Computed values

Calculations on tetragonal Ir3CuAl4 (No. 123) with DFT (r2SCAN) yield a density of states within about 0.2 eV of the Fermi level of 0.206 states/eV per atom.